First-principles data

Crystal & Case & Functional & Remark & Result \\
\hline
gaseous TeH(OEt) & name: ethoxohydridotellurium & G0W0@ωB97X-D3(BJ)//ωB97X-D3(BJ) & not checked against measurements & binding energy of occupied level 8 (counted from the highest, with levels of like energy grouped) 15.8 eV; binding energy of occupied level 9 (counted from the highest, with levels of like energy grouped) 16.3 eV; binding energy of occupied level 10 (counted from the highest, with levels of like energy grouped) 20.0 eV; binding energy of occupied level 11 (counted from the highest, with levels of like energy grouped) 20.5 eV; binding energy of occupied level 12 (counted from the highest, with levels of like energy grouped) 24.2 eV; binding energy of occupied level 13 (counted from the highest, with levels of like energy grouped) 30.7 eV \\
gaseous InF(NH2)2 & name: diamidofluoroindium & G0W0@ωB97X-D3(BJ)//ωB97X-D3(BJ) & not checked against measurements & binding energy of occupied level 8 (counted from the highest, with levels of like energy grouped) 24.5 eV; binding energy of occupied level 9 (counted from the highest, with levels of like energy grouped) 25.1 eV; binding energy of occupied level 10 (counted from the highest, with levels of like energy grouped) 26.8 eV; binding energy of occupied level 11 (counted from the highest, with levels of like energy grouped) 34.1 eV \\
gaseous SnCl3(NSi2H6) & name: trichloro(disilylamido)tin & G0W0@ωB97X-D3(BJ)//ωB97X-D3(BJ) & not checked against measurements & binding energy of occupied level 8 (counted from the highest, with levels of like energy grouped) 14.3 eV; binding energy of occupied level 9 (counted from the highest, with levels of like energy grouped) 14.6 eV; binding energy of occupied level 10 (counted from the highest, with levels of like energy grouped) 16.9 eV; binding energy of occupied level 11 (counted from the highest, with levels of like energy grouped) 18.1 eV; binding energy of occupied level 12 (counted from the highest, with levels of like energy grouped) 18.9 eV; binding energy of occupied level 13 (counted from the highest, with levels of like energy grouped) 25.2 eV \\
gaseous i-C4H10 & name: isobutane & G0W0@ωB97X-D3(BJ)//ωB97X-D3(BJ) & not checked against measurements & binding energy of occupied level 8 (counted from the highest, with levels of like energy grouped) 22.3 eV; binding energy of occupied level 9 (counted from the highest, with levels of like energy grouped) 25.5 eV \\